Simulation summary

clean (10$\bar{1}$0) surface of wurtzite ZnO, F atom (bonded to 2 Zn of the surface) of reacted NF3 (split into FN (on O) and 2 × F (on Zn)), adsorbate coverage of 0.75 per nm²
functional: HSE06 ΔSCF on r2SCAN+rVV10 geometries
remark: its lab check passed, but had no case like this; other products may be lower
BE(F 1s) relative to E$_{vac}$ of the surface prior to adsorption (single-line experimental calibration): 688.88 eV

reaction NiCp(NO)(g) + Al(CH3)3(g) → NiAl(s) + CpH(g) + CO(g) + 1/2 N2(g) + 2 CH4(g)
functional: ωB97M-V with measured sublimation enthalpies and rev-vdW-DF2's formation energy of the solid
remark: this method missed its lab check
Δ$_{r}$H(298 K): -4.74 eV

non-crystalline In–Ga–Zn oxide with [In]:[Ga]:[Zn] = 5:1:6, O atom (bonded to 1 In and 3 Zn; 3.37 Å from the defect) at an O vacancy (charge 0; the missing O was bonded to 3 In; nearest metals In at 1.5 Å, In at 2.2 Å, In at 2.6 Å, In at 3.5 Å and Zn at 3.5 Å)
functional: HSE06 on r2SCAN geometries
remark: such values missed their lab check; a learned potential made the glass; includes a lasting rearrangement of the glass
NQCC C_Q for ¹⁷O: -3.13 MHz

dissociation of adsorbed Al(CH$_{3}$)$_{3}$ into adsorbed Al(CH$_{3}$)$_{2}$ and CH$_{3}$ on the Al/Co-terminated CoAl(110) surface bearing 3.3 CH$_{2}$CHCH$_{2}$ per nm², 0.91 nm² surface supercell
functional: RPBE//rev-vdW-DF2
remark: only an estimate, as no saddle converged; DFT didn't follow the whole path
reverse activation energy relative to the separately adsorbed products: 1.65 eV
E$_{TS}$ relative to the gas-phase reactant: 1.29 eV